DFT results

- Ba3GeO (Pnma): DFT (PBEsol) atomic volume 29.8 A^3/atom
- GeHfV (001) (P4/nmm, tetragonal), film thickness 21.6 Å: r2SCAN+SOC D(E) averaged from about 0.2 eV below to about 0.2 eV above EF 0.678 states/eV per atom
- CuAlSeTe (Cc), S substituting for Te, 1 in 10: r2SCAN-L (remark: doubtful: it includes the strain energy of another functional's geometry) energy of substitution -0.86 eV
- CaNiSi2 (001) (Cmcm, orthorhombic), film thickness 3.9 Å: DFT (PBEsol) surface formation energy 1.40 J/m^2
- Al6AsNSb4 (C2, monoclinic), neutral missing Sb atom (site 1 of 4), 36 atoms per supercell, pure elements as reference: PBEsol+D3(BJ) (remark: doubtful: it includes the strain energy of another functional's geometry) formation energy E_f 2.08 eV
- NbO5Ta (C2/m, monoclinic), substitutional W impurity at the Nb site, sublattice concentration 1/4: r2SCAN meta-GGA lattice parameter a 13.60 Å, length of lattice vector b 7.710 Å, cell length c 3.829 Å, ⟨d⟩ from the doped site to its 6 NNs 1.946 Å, relative variation of the volume per atom -0.503 %
- Cd3SeTe4Zn2 (R3m, rhombohedral), neutral missing Te atom (site 3 of 4), 40 atoms per supercell, pure elements as reference: vdW-DF3-opt2 (remark: doubtful: it includes the strain energy of another functional's geometry) formation energy E_f 2.65 eV
- CaFNSr (R3m, rhombohedral): optB86b-vdW (remark: doubtful: it includes the strain energy of another functional's geometry) formation energy per atom -2.14 eV atom⁻¹